Calculated properties

r2SCAN run on TiMoC in I-4m2, (100) surface, 6.3 Å film finished: average nearest-neighbor distance = 2.031 Å, film thickness (nucleus to nucleus) = 4.542 Å, minimum interatomic distance = 1.957 Å
LDA run on trigonal Cd2SeTe(11-20) in #156, d_slab = 11.0 Å finished: average nearest-neighbor distance = 2.620 Å, film thickness (nucleus to nucleus) = 9.502 Å, minimum interatomic distance = 2.534 Å
PBEsol run on hexagonal LuLa(11-20) in #187, d_slab = 10.6 Å finished: average nearest-neighbor distance = 3.401 Å, film thickness (nucleus to nucleus) = 9.095 Å, minimum interatomic distance = 3.374 Å
PBE run on B31 manganese monophosphide(001), d_slab = 5.8 Å finished: average nearest-neighbor distance = 2.280 Å, film thickness (nucleus to nucleus) = 5.173 Å, minimum interatomic distance = 2.246 Å
PBEsol run on rhombohedral GeBiTe2(11-20) in #166, d_slab = 8.3 Å finished: average nearest-neighbor distance = 2.823 Å, film thickness (nucleus to nucleus) = 6.383 Å, minimum interatomic distance = 2.722 Å
PBEsol run on rhombohedral Ag2ClBr(11-20) in #166, d_slab = 7.9 Å finished: average nearest-neighbor distance = 2.630 Å, film thickness (nucleus to nucleus) = 6.343 Å, minimum interatomic distance = 2.596 Å
r2SCAN run on tetragonal SrMgSe2(110) in #123, d_slab = 5.9 Å finished: average nearest-neighbor distance = 2.767 Å, film thickness (nucleus to nucleus) = 3.186 Å, minimum interatomic distance = 2.557 Å
PBE run on orthorhombic TiNbSi4(010) in #38, d_slab = 3.6 Å finished: average nearest-neighbor distance = 2.467 Å, film thickness (nucleus to nucleus) = 3.333 Å, minimum interatomic distance = 2.363 Å
PBEsol run on orthorhombic cesium lead tribromide(010), d_slab = 6.8 Å finished: average nearest-neighbor distance = 2.980 Å, film thickness (nucleus to nucleus) = 7.105 Å, minimum interatomic distance = 2.784 Å
PBEsol run on CoCuSi2, (010) film, roughly 11 angstroms thick, using the ordered phase's crystallographic axes, outermost copper atoms replaced by lithium finished: average nearest-neighbor distance = 2.309 Å, vertical distance between the top and bottom atoms = 10.89 Å, substituent–host nearest-neighbor distance in the film = 2.567 Å
PBE+D3(BJ) run on 2H-SnS2 in P-3m1, sheet, 1 layer finished: average nearest-neighbor distance = 2.581 Å, vertical distance between the top and bottom atoms = 2.967 Å, unit-cell parameter a = 3.658 Å
PBE run on alpha-cristobalite-like carbon dioxide(100), d_slab = 6.1 Å finished: average nearest-neighbor distance = 1.294 Å, film thickness (nucleus to nucleus) = 7.103 Å, minimum interatomic distance = 1.191 Å
PBEsol run on monoclinic Co2InSb(100) in #12, d_slab = 18.1 Å finished: average nearest-neighbor distance = 2.510 Å, film thickness (nucleus to nucleus) = 16.52 Å, minimum interatomic distance = 2.450 Å
PBEsol run on WMo2 in Cmmm, (010) surface, 13.3 Å film finished: average nearest-neighbor distance = 2.663 Å, film thickness (nucleus to nucleus) = 10.94 Å, minimum interatomic distance = 2.630 Å
PBE run on fcc Ir in Fm-3m, (001) surface, 11.6 Å film finished: average nearest-neighbor distance = 2.691 Å, film thickness (nucleus to nucleus) = 9.516 Å, minimum interatomic distance = 2.668 Å
PBEsol run on orthorhombic InGaAlSb3(100) in #44, d_slab = 8.9 Å finished: average nearest-neighbor distance = 2.681 Å, film thickness (nucleus to nucleus) = 7.327 Å, minimum interatomic distance = 2.627 Å